compound & symmetry & system & functional & remark & result \\
\hline
Cd2SeTe & P4/mmm & - & PBEsol & - & D(E) averaged from about 0.2 eV below to about 0.2 eV above E$_{F}$ 0.320 states/eV per atom; Fermi-surface average of v$_{F}$ 4.891 10⁵ m/s \\
SbGa$_{4}$As$_{5}$ & Cm & - & PBE+D3 & - & D(E) averaged from about 0.2 eV below to about 0.2 eV above E$_{F}$ 0.111 states/eV per atom \\
iron monosilicide & P6$_{3}$/mmc & started as wurtzite & LDA & - & D(E) averaged from about 0.2 eV below to about 0.2 eV above E$_{F}$ 1.034 states/eV per atom; Fermi-surface average of v$_{F}$ 2.698 10⁵ m/s; spin polarisation in the vicinity of the Fermi level -54.35 %; highest spin magnetic moment among all atomic sites 1.710 μ_B \\
CoPtGeSi & Pm & on the lattice of PdPtGeSi & PBE & - & D(E) averaged from about 0.2 eV below to about 0.2 eV above E$_{F}$ 0.396 states/eV per atom; highest spin magnetic moment among all atomic sites 0.038 μ_B \\
ZnHgSTe & P4/mmm & - & WC & - & D(E) averaged from about 0.2 eV below to about 0.2 eV above E$_{F}$ 0.322 states/eV per atom; Fermi-surface average of v$_{F}$ 8.271 10⁵ m/s \\
TiTaAl$_{6}$ intermetallic & Cmmm & +3% biaxial strain in the (001) plane & LDA & - & D(E) averaged from about 0.2 eV below to about 0.2 eV above E$_{F}$ 0.299 states/eV per atom; strain energy 26.33 meV per atom; average in-plane normal stress (+ tensile, − compressive) 8.819 GPa \\
BeTiCTe & R3m & - & PBEsol & - & D(E) averaged from about 0.2 eV below to about 0.2 eV above E$_{F}$ 0.678 states/eV per atom; Fermi-surface average of v$_{F}$ 3.277 10⁵ m/s \\
ScZrGa$_{2}$ intermetallic & Pmmm & -1% biaxial strain in the (001) plane & r2SCAN & - & D(E) averaged from about 0.2 eV below to about 0.2 eV above E$_{F}$ 0.753 states/eV per atom; Fermi-surface average of v$_{F}$ 3.751 10⁵ m/s \\
3C-silver & - & - & LDA & - & D(E) averaged from about 0.2 eV below to about 0.2 eV above E$_{F}$ 0.263 states/eV per atom; Fermi-surface average of v$_{F}$ 14.16 10⁵ m/s \\
hafnium titanium molybdenum nitride (HfTi$_{2}$MoN$_{4}$) & P3m1 & at 4.5 GPa & LDA & - & D(E) averaged from about 0.2 eV below to about 0.2 eV above E$_{F}$ 0.578 states/eV per atom \\
magnesium copper oxide (Mg$_{3}$CuO$_{4}$) & Pm$\bar{3}$m & - & LAK & - & D(E) averaged from about 0.2 eV below to about 0.2 eV above E$_{F}$ 0.173 states/eV per atom \\
B2 ZnAu & Pm-3m & on the lattice of TiAu & PBE & - & D(E) averaged from about 0.2 eV below to about 0.2 eV above E$_{F}$ 0.254 states/eV per atom; Fermi-surface average of v$_{F}$ 15.14 10⁵ m/s \\
C15 CaPd$_{2}$ & - & - & PBE & - & D(E) averaged from about 0.2 eV below to about 0.2 eV above E$_{F}$ 0.573 states/eV per atom \\
LaFe2P2 & I4/mmm & +1.6% biaxial strain in the (001) plane, other dimensions held & r2SCAN & - & D(E) averaged from about 0.2 eV below to about 0.2 eV above E$_{F}$ 0.676 states/eV per atom \\
Mg$_{2}$Ni intermetallic & I4/mcm & - & LDA & doubtful & D(E) averaged from about 0.2 eV below to about 0.2 eV above E$_{F}$ 0.315 states/eV per atom \\
Fe$_{2}$RuNi intermetallic & P4/mmm & on the lattice of Fe2CoNi & PBE & - & D(E) averaged from about 0.2 eV below to about 0.2 eV above E$_{F}$ 1.385 states/eV per atom; highest spin magnetic moment among all atomic sites 2.518 μ_B \\
silicon carbide & P6$_{3}$/mmc & - & r2SCAN & - & D(E) averaged from about 0.2 eV below to about 0.2 eV above E$_{F}$ 0.100 states/eV per atom \\
zinc lead selenide (ZnPbSe$_{2}$) & R$\bar{3}$m & - & PBEsol & - & D(E) averaged from about 0.2 eV below to about 0.2 eV above E$_{F}$ 0.055 states/eV per atom \\
tantalum niobium nitride (TaNb$_{2}$N$_{3}$) & P$\bar{6}$m2 & - & PBEsol & - & D(E) averaged from about 0.2 eV below to about 0.2 eV above E$_{F}$ 0.102 states/eV per atom \\
WMo$_{3}$ intermetallic & P2/m & - & PBEsol & - & D(E) averaged from about 0.2 eV below to about 0.2 eV above E$_{F}$ 0.568 states/eV per atom; Fermi-surface average of v$_{F}$ 7.177 10⁵ m/s; Hill shear modulus 133.3 GPa; Hill-averaged Young's modulus 347.2 GPa; Hill-averaged Poisson ratio 0.302; polycrystalline longitudinal sound velocity 6.090 km s⁻¹ \\
SnSTe & P6$_{3}$mc & - & r2SCAN+D3(BJ) & - & D(E) averaged from about 0.2 eV below to about 0.2 eV above E$_{F}$ 0.508 states/eV per atom \\
CoTiNi2Ge4 & Pm & - & PBEsol & - & D(E) averaged from about 0.2 eV below to about 0.2 eV above E$_{F}$ 0.581 states/eV per atom \\
NbCo$_{2}$ intermetallic & P6$_{4}$22 & at 4.5 GPa & optB88-vdW & - & D(E) averaged from about 0.2 eV below to about 0.2 eV above E$_{F}$ 1.236 states/eV per atom; spin polarisation in the vicinity of the Fermi level -28.20 %; highest spin magnetic moment among all atomic sites 0.189 μ_B \\
rhenium boride (Re$_{3}$B) & Cmcm & at 10 GPa & LDA & - & D(E) averaged from about 0.2 eV below to about 0.2 eV above E$_{F}$ 0.545 states/eV per atom \\